Computed values

## Mo2W2S5Se3 in P3m1, #156, (0001) in-plane biaxial strain of +2.4%
rVV10 results
volume: 20.3 Å³ per atom